Simulation summary

According to r2SCAN, Lu2ZnGa2O7 in P6_3mc, #186 has a bulk modulus B of 181 GPa.

At the r2SCAN level, LiRe2Al5 in P4/mmm, #123 shows a bulk modulus B of 140 GPa.

At the r2SCAN level, Zn4GaAlAs2Se4 in Pm shows a bulk modulus B of 67 GPa.

According to r2SCAN, NbRh3Pd2 in P-3m1 has a bulk modulus B of 236 GPa.

At the r2SCAN level, AcCoC2 in Amm2, #38 shows a bulk modulus B of 133 GPa.

At the r2SCAN level, KBaNiUO6 in P4/nmm shows a bulk modulus B of 115 GPa.

According to r2SCAN, LiSrYMg3N4 in Pc, #7 has a bulk modulus B of 107 GPa.

According to r2SCAN, CdGa2O4 spinel has a bulk modulus B of 182 GPa.

According to PBEsol, LaCoAl2 in Cmcm has a bulk modulus B of 82 GPa.

At the r2SCAN+rVV10 level, Be6BPO4N4 in Pmn2_1, #31 shows a bulk modulus B of 251 GPa.

At the r2SCAN level, CoPt2 in I4/mmm shows a bulk modulus B of 239 GPa.

At the r2SCAN level, TiTe4 in P4/mcc, #124 shows a bulk modulus B of 31 GPa.

According to r2SCAN, CsAlTiO4 in Pna2_1, #33 has a bulk modulus B of 36 GPa.

According to r2SCAN, RbCuGeS3 in C2/c has a bulk modulus B of 34 GPa.

At the r2SCAN level, Sc8SbO4(AsO4)7 in I-42m shows a bulk modulus B of 161 GPa.

According to r2SCAN, alpha-PbO2-type IrO2 has a bulk modulus B of 267 GPa.

At the r2SCAN+rVV10 level, Ca2Sc2O5 in Cmcm, #63 shows a bulk modulus B of 151 GPa.

According to r2SCAN+rVV10, Tl2Ti2O7 in Fd-3m, #227 has a bulk modulus B of 187 GPa.

According to r2SCAN+rVV10, NbTeSeI2 in P-1, #2 has a bulk modulus B of 23 GPa.

According to r2SCAN+U, CuTi16V7O40 in P-1 has a bulk modulus B of 187 GPa.

According to r2SCAN+rVV10, LaBiSe in P4/nmm, #129 has a bulk modulus B of 65 GPa.

According to r2SCAN, CuSi2N3 in Cmc2_1, #36 has a bulk modulus B of 141 GPa.

According to r2SCAN, CdZn7P16 in C2 has a bulk modulus B of 75 GPa.

According to PBEsol, Zr2Ta3C4Bi2 in P-3m1 has a bulk modulus B of 109 GPa.